Simulation summary

At the DD-r2SCAN + one-dimensional multiphonon theory with HSE06 coupling level, lithium in an interstitial position complexed with a vacancy (Li_i–V_Si) in silicon-I (net spin moment: 2 μB for charge +1, 3 μB for charge 0) (remark: the spin is unsure; from an extrapolated curve; such values missed their lab check badly, and real capture can be far faster) shows a direct non-radiative multiphonon capture cross-section for holes at 300 K, defect initially in charge state 0 of 5.8e-15 cm². According to transition-state theory on HSE06-D3(BJ)//r2SCAN+rVV10, MoO2Cl2 adsorbed on a full inhibitor layer of aniline (bound by aniline → C6H6N* + H*; 1.4 per nm²), less one molecule per cell, on a-SiO2 in the dried state (surface concentration of free OH: 1.4/nm²) with Si sites that are strained and exposed (cell footprint 1.45 nm²) (remark: not checked against measurements; its electronic state is in doubt; one patch of a glass that a learned potential made; the slab has a lower form; with estimated vibrations) has an Arrhenius activation energy of molecular desorption at 400 °C of 0.61 eV, a log10(k_des/s⁻¹) for molecular desorption at 250 °C of 11.4 and a log10(k_des/s⁻¹) for molecular desorption at 400 °C of 12.7. At the DFT (PBEsol) level, the band of the scissor of NH2 bonded to Si (6 modes per cell) at the reacting site after the step N-H* + MoF6 → N-MoF5* + HF on (0001) surface of β-Si3N4 bearing 6.0 NH2 and 6.0 NH per square nanometer (cell covering 1.5 square nanometres) (remark: not checked against measurements; the product may have lower forms; rough, from few k-points) shows an I_IR per cell (in-plane, x + y) of 61 km/mol. At the PBEsol + Landauer transport level, Si at the Σ5 (310)[001] symmetric tilt grain boundary in fcc Cu (on Cu sites, solute coverage 1.24 atoms/nm²) (remark: the same calculation in r2SCAN missed its lab check on pure metals' clean boundaries; may not be converged) shows a segregation-induced change in GB specific resistance of 0.033 fΩ m², an area-normalized resistance of 0.184 fΩ m², a R̄ of 17.4 % and a Landauer conductance per unit area of 0.9482 ×10¹⁵ S/m². At the HSE06 ΔSCF on r2SCAN+rVV10 geometries level, a surface Hf atom (bonded to 6 O and 2 H, and to B of the adsorbate; 1.3 Å below the adsorbate-free surface's top heavy atom) beside reacted B2H6 (rearranged) on bare m-HfO2(-111) surface (surface coverage 0.76 nm⁻²) (remark: its lab check passed, but had no case like this; other products may be lower; less sure for a transition metal in a compound) shows a ΔBE(Hf 4f7/2) vs. the substrate peak of 0.12 eV. According to DFT (r2SCAN), an O atom (bonded to 1 In, 1 Ga and 1 Zn; 3.76 Å from the defect) at an O vacancy (charge +2; the missing O was bonded to 1 Ga and 2 Zn; nearest metals Zn at 1.9 Å, Zn at 2.0 Å, Ga at 2.2 Å, Zn at 3.3 Å and Ga at 3.5 Å) in low-density amorphous structure of InGaZnO4 at 5.24 grams per cubic centimetre (remark: such values missed their lab check; a learned potential made the glass) has a ¹⁷O NMR quadrupolar coupling parameter C_Q of 2.98 MHz and a η (EFG) of 0.35. At the hybrid DFT (HSE06) level, an In vacancy with added H near the interface of amorphous Al2O3 on amorphous In3GaZn2O8 (2.3 Å into the amorphous In3GaZn2O8 from interface 1) (remark: one site in one model; the passivant doesn't stay bonded at the defect; its depth differs with its charge; this method missed its lab check) shows an isotropic HFCC (17O) of the atom with the largest spin population, charge state +3 of -59.4 MHz. At the r2SCAN+rVV10//rev-vdW-DF2 level, H2 adsorbed on Ru(0001) precovered with 1.9 PhEt per nm² (1.59 nm² cell, PhEt: ethylbenzene) (remark: the same calculation in rev-vdW-DF2 missed its lab check on clean surfaces; an adsorbed state may be short-lived) shows an E_ads (negative if bound) of -0.58 eV. At the optB88-vdW//rev-vdW-DF2 level, the BHF2 adsorbate on Mo(321) (remark: the same calculation in rev-vdW-DF2 missed its lab check on binding energies) shows a harmonic ΔG_ads at 200 °C, 10 Pa of 0.05 eV, a harmonic ΔG_ads at 300 °C, 10 Pa of 0.30 eV and a harmonic ΔG_ads at 400 °C, 10 Pa of 0.54 eV.